Pb4CdTeS4 [Immm, no. 71]; HSE06 (remark: doubtful: the cell and its end members may not have kept one structure); energy of mixing from Pb4CdTe5 and Pb4CdS5 in the Immm structure 34.64 meV/atom